When monoclinic Ba$_{2}$NdAlO$_{5}$ (P2$_{1}$) is calculated with DFT-r2SCAN, the rms displacement u$_{rms}$ of Al along [100] at T = 298 K is 0.075 Å, the b-axis RMS displacement of Al at 298 K is 0.077 Å, the root mean square atomic displacement (Al, ∥ c, 298 K) is 0.070 Å, the rms displacement u$_{rms}$ of O along [100] at T = 298 K is 0.114 Å, the b-axis RMS displacement of O at 298 K is 0.127 Å and the root mean square atomic displacement (O, ∥ c, 298 K) is 0.109 Å.

When mobile electrons in monoclinic Ba$_{2}$Sb$_{2}$O$_{2}$Se$_{3}$ (C2/m) is calculated with r²SCAN with spin–orbit coupling (remark: The undoped crystal's own electrons and holes change the coefficient by 10 μV/K or more up to 10¹⁸ per cm³ at 900 K, and the second set's often at heavier doping and lower temperature too. Those values hang on the gap, and on giving electrons and holes the same relaxation time. r2SCAN usually makes a gap too narrow. HSE06 gives these bands a gap of 1.39 eV), the Seebeck coefficient α for a doping density of 1e+18/cm³ at 600 K is -620 uV/K, the Seebeck coefficient α for a doping density of 1e+19/cm³ at 600 K is -422 uV/K, the Seebeck coefficient α for a doping density of 1e+20/cm³ at 600 K is -222 uV/K and the Seebeck coefficient α for a doping density of 1e+21/cm³ at 600 K is -29 uV/K.

When hole-type charge carriers in hexagonal lithium cadmium borate is calculated with r²SCAN with spin–orbit coupling, the Seebeck coefficient α for a doping density of 1e+18/cm³ at 600 K is 674 uV/K, the Seebeck coefficient α for a doping density of 1e+19/cm³ at 600 K is 476 uV/K, the Seebeck coefficient α for a doping density of 1e+20/cm³ at 600 K is 280 uV/K and the Seebeck coefficient α for a doping density of 1e+21/cm³ at 600 K is 99 uV/K.

We ran r²SCAN+rVV10 on orthorhombic BaGeSe$_{2}$ (Pmc2$_{1}$) (T/K = 600) and found that its lattice thermal conductivity is 1.0 W/(m·K), its lattice thermal conductivity κ$_{pure}$ of isotopically pure material is 1.0 W/(m·K), its lattice thermal conductivity κ$_{L}$ for 100 nm grains is 0.87 W/(m·K), its lattice thermal diffusivity α$_{L}$ is 0.70 mm²/s, its C$_{V}$ is 1.43 MJ/(m³ K) and its heat-capacity-weighted mean anharmonic linewidth relative to frequency (%) is 5.3.

When Hf2N2S (Immm) is calculated with DFT-r2SCAN, the formation enthalpy is -2.0 eV/atom.

We ran r²SCAN with spin–orbit coupling on mobile electrons in rhombohedral CaCu$_{4}$As$_{2}$ (R$\bar{3}$m) (remark: The undoped crystal's own electrons and holes change the coefficient by 10 μV/K or more up to 10²¹ per cm³ at 300 K, up to 10²¹ at 600 K and up to 10²¹ at 900 K, and the second set's often at heavier doping and lower temperature too. Those values hang on the overlap, and on giving electrons and holes the same relaxation time. r2SCAN can close a real gap. HSE06 gives these bands no gap) and found that its Seebeck coefficient α for a doping density of 1e+18/cm³ at room temperature is -10 uV/K, its Seebeck coefficient α for a doping density of 1e+19/cm³ at room temperature is -10 uV/K, its Seebeck coefficient α for a doping density of 1e+20/cm³ at room temperature is -10 uV/K and its Seebeck coefficient α for a doping density of 1e+21/cm³ at room temperature is -6 uV/K.

When monoclinic lanthanum beryllate (C2/c) is calculated with DFT-r2SCAN, the formation enthalpy is -3.4 eV/atom.

We ran r²SCAN and HSE06 on Gd3NiAlS7 (P63) and found that its position of the strongest infrared absorption band is 211 1/cm, its integrated molar absorption coefficient of the strongest IR band is 869 km/mol, its total IR intensity is 5434 km/mol and its highest longitudinal-optic (LO) polar mode frequency is 499 1/cm.

When monoclinic MgH$_{4}$C$_{4}$O$_{6}$ (C2/c) is calculated with DFT-r2SCAN (remark: without LO-TO splitting), the highest phonon wavenumber at q = 0 (without LO–TO splitting) is 3256 1/cm.

We ran r²SCAN+U on orthorhombic Sr$_{2}$MnAlO$_{5}$ (Ima2) and found that its vibrational Helmholtz energy A$_{vib}$ at 50 K is 64 meV per atom, its vibrational Helmholtz energy A$_{vib}$ at 100 K is 62 meV per atom, its vibrational Helmholtz energy A$_{vib}$ at 200 K is 52 meV per atom, its vibrational Helmholtz energy A$_{vib}$ at 298 K is 35 meV per atom, its vibrational Helmholtz energy A$_{vib}$ at 600 K is -55 meV per atom and its vibrational Helmholtz energy A$_{vib}$ at 1000 K is -230 meV per atom.

When SrZnAs2O7 (P21/c) is calculated with DFT-r2SCAN, the minimum As–O interatomic distance is 1.66 Å, the minimum Zn–O interatomic distance is 1.97 Å and the minimum Sr–O interatomic distance is 2.53 Å.

When mobile electrons in monoclinic Pb$_{3}$Zr$_{2}$TiO$_{9}$ (Cm) is calculated with r²SCAN with spin–orbit coupling, the Seebeck coefficient α for a doping density of 1e+18/cm³ at room temperature is -496 uV/K, the Seebeck coefficient α for a doping density of 1e+19/cm³ at room temperature is -304 uV/K, the Seebeck coefficient α for a doping density of 1e+20/cm³ at room temperature is -149 uV/K and the Seebeck coefficient α for a doping density of 1e+21/cm³ at room temperature is -55 uV/K.